crystal	system	functional	remark	result
Si dangling bond with two Si and one O back bonds near the Si(001)/HfSiO4 interface	0.6 Å into the Si from interface 2, the lower (001) face of Si against HfSiO4, total charge 0, reaction: Si• + H2 → Si-H + H	LC-ωPBE	one path at one site in one model; the released atom ends up bonded, not free; the same calculation in HSE06 missed its lab check	forward barrier 1.08 eV; reverse barrier 1.66 eV; reaction energy (final less initial state) -0.58 eV
regular near-interface Si–Si bond in SiO2/Si(001) model 2	1.9 Å into the Si from interface 1, total charge 0, reaction: Si-Si + H2O → Si-OH + H-Si	r2SCAN	one path at one site in one model; not checked against measurements	forward barrier 1.75 eV; reverse barrier 2.20 eV; reaction energy (final less initial state) -0.46 eV
O dangling bond (backed by one Ge) near the interface of GeO2 on Ge(001)	5.0 Å into the amorphous GeO2 from interface 2, total charge 0, reaction: O-H + H′2 → O-H′ + HH′	HSE06	one path at one site in one model; not checked against measurements	forward barrier 2.86 eV; reverse barrier 2.86 eV; reaction energy (final less initial state) 0.00 eV
near-interface Si dangling bond with three O back-bonds at SiO2/Si-strained Si0.75Ge0.25(110)	4.3 Å into the amorphous SiO2 from interface 2, total charge 0, reaction: Si• + H2O → Si-OH + H	r²SCAN+rVV10	one path at one site in one model; an end point may not be fully relaxed; not checked against measurements	forward barrier 0.13 eV; reverse barrier 0.75 eV; reaction energy (final less initial state) -0.62 eV
V_O near the a-SiO2/a-InGaZnO4 interface, model 2	2.3 Å into the amorphous InGaZnO4 from interface 1, total charge 0, reaction: the O vacancy + H2 → 2 H on its cations	RPBE	one path at one site in one model; not checked against measurements	forward barrier 0.93 eV; reverse barrier 1.46 eV; reaction energy (final less initial state) -0.53 eV
near-interface oxygen vacancy in a-HfO2/a-InGaZn4O7	2.7 Å into the amorphous InGaZn4O7 from interface 1, total charge +2, reaction: H in the O vacancy + H on a nearby anion → the vacancy + H2	HISS	one path at one site in one model; not checked against measurements	forward barrier 0.77 eV; reverse barrier 0.26 eV; reaction energy (final less initial state) 0.51 eV
a Ga dangling bond (backed by three N) near the interface of Si3N4 on the polar faces of GaN	0.6 Å into the GaN from interface 1, the Ga face, (0001), of GaN against Si3N4, total charge 0, reaction: Ga• + H2 → Ga-H + H	HISS	one path at one site in one model; the released atom ends up bonded, not free; not checked against measurements	forward barrier 0.61 eV; reverse barrier 1.43 eV; reaction energy (final less initial state) -0.82 eV
an O vacancy near the interface of SiO2 on the polar faces of GaN	1.2 Å into the amorphous SiO2 from interface 1, the Ga face, (0001), of GaN against SiO2, total charge +1, reaction: H in the O vacancy → the vacancy + H on a nearby anion	HISS	one path at one site in one model; not checked against measurements	forward barrier 2.70 eV
threefold-coordinated C atom (Si_3≡C•) near the interface of SiO2 on polar 4H-SiC faces	0.8 Å into the 4H-SiC from interface 2, the C face, (000-1), of 4H-SiC against SiO2, total charge 0, reaction: C-H → bare C + H on a nearby anion	r2SCAN	one path at one site in one model; the same calculation in HSE06 missed its lab check	forward barrier 2.73 eV; reverse barrier 0.40 eV; reaction energy (final less initial state) 2.33 eV
a Si dangling bond (backed by two Ge and one Si) near the interface of HfO2/SiO2 on Si0.75Ge0.25(001) strained to Si	0.6 Å into the Si0.75Ge0.25 from interface 4, the lower (001) face of Si0.75Ge0.25 against SiO2, total charge 0, reaction: Si-H → H in one of that atom's back bonds	r2SCAN	one path at one site in one model; the same calculation in HSE06 missed its lab check	forward barrier 1.48 eV; reverse barrier 0.21 eV; reaction energy (final less initial state) 1.27 eV
Si4O5N2/Si(001)	Si dangling bond (backed by three Si, a model of the Pb1 centre) near the interface, 1.0 Å into the Si from interface 2, total charge 0, reaction: Si-H + H2O → Si-OH + H2	RPBE	one path at one site in one model; the bonds that change differ from those named; not checked against measurements	forward barrier 2.04 eV
regular O atom near the a-HfO2/a-InGaZnO4 interface	1.4 Å into the amorphous InGaZnO4 from interface 1, total charge +1, reaction: O-H → H on another O, sought towards the channel's middle	HISS	one path at one site in one model; not checked against measurements	forward barrier 0.51 eV
regular O atom near the a-HfO2/a-In2O3 interface	1.7 Å into the amorphous HfO2 from interface 2, total charge +1, reaction: O-H → H on another O, sought towards the channel's middle	HSE06	one path at one site in one model; not checked against measurements	forward barrier 0.12 eV
N dangling bond (back-bonded to two Ga and one Al) near the Al2O3/Al0.25Ga0.75N(0001) interface	1.1 Å into the Al0.25Ga0.75N from interface 2, the N face, (000-1), of Al0.25Ga0.75N against Al2O3, total charge 0, reaction: N• + H2 → N-H + H	LC-ωPBE	one path at one site in one model; the start was held apart, and is no minimum; a doubtful saddle; no saddle lies above both ends; not checked against measurements	forward barrier 0.00 eV